Calculated properties

When H diffusion along the fcc Al Σ3[1-10](111) STGB is calculated with RPBE (remark: the same calculation in r2SCAN missed its lab check), the Arrhenius activation energy for diffusion along [1-10], including any point-defect formation term is 0.18 eV, the Arrhenius activation energy for diffusion along [11-2], including any point-defect formation term is 0.18 eV, the change in diffusion activation energy from bulk to boundary (direction of lowest activation energy) is 0.01 eV and the Q_gb,min − Q_bulk + E_seg is -0.03 eV. We ran harmonic transition-state theory on r²SCAN+rVV10//rev-vdW-DF2 on the splitting of surface-bound Ta(CH3O)(NH2) into surface-bound Ta(NH2) and CH3O on the nitrogen-terminated (10-11) face of the epsilon phase of TaN (remark: the same calculation in rev-vdW-DF2 missed its lab check on barriers) and found that its log10 k_fwd (s⁻¹) at 200 °C is 0.6, its log10 k_fwd (s⁻¹) at 300 °C is 2.6, its log10 k_fwd (s⁻¹) at 400 °C is 4.0 and its log10(k_rev/s⁻¹) at 300 °C, per site at unit coverages is 5.3. When a pair made of substitutional gallium and substitutional nitrogen in diamond-cubic germanium [Fd-3m] (most stable geometry for each charge state) is calculated with r2SCAN meta-GGA, the lowest eigenvalue of the elastic dipole tensor in charge state -1, with the Fermi level at the VBM (positive for lattice expansion) is -11.3 eV, the elastic dipole P_mid (intermediate eigenvalue, positive for outward expansion of the crystal), charge -1, E_F = VBM is -8.9 eV and the maximum principal elastic dipole, charge -1, E_F − E_VBM = 0 (positive for expansion) is -8.9 eV. When rhenium adatom on a free-standing trigonal-prismatic (2H) WSe2 monolayer is calculated with r²SCAN+rVV10 (remark: the same atoms are lower as another defect; not checked against measurements), the binding energy of the free neutral atom to the sheet (positive if bound) is 1.86 eV. We ran r²SCAN ΔSCF on r²SCAN+rVV10 geometries on a C atom (bonded to H, 2 C and Ru; one of 7 alike) of intact adsorbed Ru(EtCp)2 on hydroxylated monoclinic ZrO2(-111), with 4.5 bridging OH per nm² (coverage 0.75 per nm²) (remark: not checked against measurements) and found that its core-level C 1s binding-energy shift (relative to C bonded to H, 2 C and Ru in gaseous Ru(EtCp)2, a mean over 7 such atoms) is -0.46 eV, its initial-state part of the C 1s shift (relative to C bonded to H, 2 C and Ru in gaseous Ru(EtCp)2, a mean over 7 such atoms) is 0.44 eV and its final-state (screening) part of the C 1s shift (relative to C bonded to H, 2 C and Ru in gaseous Ru(EtCp)2, a mean over 7 such atoms) is -0.90 eV. We ran r²SCAN on HSE06 geometries on Ti on Ga's site next to interstitial O in β-Ga2O3 [C2/m] (charge 0, spin 1/2, on the Ga site with 6 O at a mean 2.00 Å, about C1 symmetry, nucleus: Ga with 6 O at 1.88 to 2.14 Å, 3.35 Å from the atom with the most spin) (remark: this charge is never the stable one; the isotropic part lacks core polarization; in a test radical the isotropic part was over 25% off the all-electron value) and found that its gallium-69 contact hyperfine constant is -33.5 MHz and its axial hyperfine coupling constant b of ⁶⁹Ga (with A∥ = a + 2b) is 1.25 MHz. We ran LAK ΔSCF on r²SCAN geometries on an In atom (with a share of the trapped electrons; neighbours O at 2.09, 2.20, 2.20 and 2.46 Å; nearest metal In at 3.13 Å; 1.71 Å from the defect) at an O vacancy (charge 0; the missing O was bonded to 3 In and 1 Zn; nearest metals In at 1.7 Å, In at 2.2 Å, Zn at 2.3 Å, In at 2.7 Å and Zn at 3.4 Å) in indium zinc oxide (amorphous, 2 In per 1 Zn) (remark: not checked against measurements; a learned potential made the glass; it may ionize in a larger cell) and found that its ΔBE(In 3d) relative to the In mean in the defect-free film is -0.71 eV. When a Ga atom (neighbours O at 1.83, 1.89, 1.94 and 1.99 Å; nearest metal Ga at 2.91 Å; 1.65 Å from the defect) at an O vacancy (charge +1; the missing O was bonded to 3 Ga; nearest metals Ga at 1.6 Å, Ga at 1.8 Å, Ga at 2.1 Å, In at 3.1 Å and Ga at 3.6 Å) in indium gallium oxide (amorphous, 1 In per 2 Ga) is calculated with HSE06 on r²SCAN geometries (remark: a learned potential made the glass; it may ionize in a larger cell; this form is never the stable one in HSE06), the integrated s spin density within the atom's PAW sphere is 0.041 electrons, the p-projected spin density integrated over the atomic PAW sphere is 0.048 electrons and the atomic d spin population ρ_d within the PAW radius is 0.018 electrons. When Bi/ZrN(100) (single adatom, bare surface) (not reacted with the substrate) is calculated with r²SCAN+rVV10 (remark: this method missed its lab check), the adatom binding energy E_b, free-atom reference (positive = bound) is 2.99 eV. When the fourth transition state in the aqueous cleavage of the Si-O bond of SiF3-OSi(OH)3 (a cluster model of SiO2) by water (helped by acetic acid) (3 further explicit waters, etchant at 1 mol/L, associative path; at this point: Si-O breaks) is calculated with B3LYP-D4/C-PCM, the interatomic distance r(Si-O) for the bond to the departing group is 2.888 Å and the modulus of the imaginary frequency ω_i is 46 1/cm. We ran r2SCAN meta-GGA on a pair made of aluminum at the gallium position and a gallium vacancy in wurtzite gallium nitride (charge -3, C1 symmetry, local vibrational mode: the 3rd highest of 5 found about its light atoms, in a phonon gap) (remark: its lab check passed, but had no case like this) and found that its isotopic shift in harmonic frequency on replacing ¹⁴N with ¹⁵N at a site 1.79 Å from the defect's Al is -5.0 1/cm. When rock salt Zn0.67Mg0.33O with Se on 8.33% of the anion sites (zero stress, one Zn32Mg16O44Se4 special quasirandom structure (SQS)) is calculated with r²SCAN+rVV10, the average Bader charge of Zn is 1.26 e, the average Bader charge of Mg is 1.75 e, the average Bader charge of O is -1.47 e and the average Bader charge of Se is -0.93 e. When acidic Si–O hydrolysis (cluster: Si(OH)F2-OSiH3, model for: SiO2, etchant: aq. H3O⁺) (1 M etchant, no further explicit water, associative path) is calculated with DLPNO-CCSD(T)/CBS//B3LYP-D4 plus ωB97M-V/SMD solvation (remark: this method missed its lab check; with so few waters the separated reactants lie too high, so the etchant seems too reactive), the relative Gibbs energy of the pre-reactive complex (25 °C, separated reactants as zero) is 13.3 kJ/mol, the ΔG at 25 °C from the separated reactants to the first transition state (Si–O bond formation with hydrogen transfer) is 99.2 kJ/mol, the G(adduct intermediate) − G(separated reactants) at 25 °C is 63.1 kJ/mol, the free energy of the second transition state (Si–O bond breaking and hydrogen transfer) with respect to the isolated reactants at 25 °C is 95.7 kJ/mol and the Gibbs free energy change from the separated reactants to the product complex at 25 °C is 50.5 kJ/mol. We ran HISS + transition-state theory with r²SCAN prefactors on H_i in a-Ga-Zn-O (Ga:Zn = 1:1) (S1 (162-atom structural model)) (remark: a learned potential made the glass; the activation energy is too high, to judge by measurements) and found that its log D_0 (base 10, D_0 in cm²/s) from the Arrhenius relation D = D_0 exp(-E_a/kT), q = +1, 100 to 400 °C is -0.1. We ran r²SCAN+rVV10 on initially adsorbate-free monoclinic WO3(001) after uptake of 0.9 HF per nm² (periodic surface cell, 1.08 nm² in area) (remark: from a provisional projection) and found that its average ICOHP of the H-F bonds for added H coordinated to 1 F is -8.33 eV and its mean ICOBI per H–F bond, added H with 1 F neighbors is 0.56. When W on Hf's site next to a vacancy of O in HfZrO4 [Pc] (polar orthorhombic phase, Hf and Zr in alternate (001) planes, charge +1, spin 1/2, on the O site with 2 Hf and 2 Zr at a mean 2.19 Å, about C1 symmetry, nucleus: Zr with 6 O at 2.03 to 2.34 Å, 3.35 Å from the atom with the most spin) is calculated with HSE06 hybrid DFT (remark: hardly checked against measurements for such a metal; the isotropic part is numerically unsure by about 3 MHz; the isotropic part lacks core polarization), the zirconium-91 principal hyperfine coupling (smallest in magnitude) is 5.07 MHz, the ⁹¹Zr principal hyperfine coupling constant of intermediate magnitude is 5.84 MHz and the ⁹¹Zr principal hyperfine coupling constant of largest magnitude is 9.36 MHz.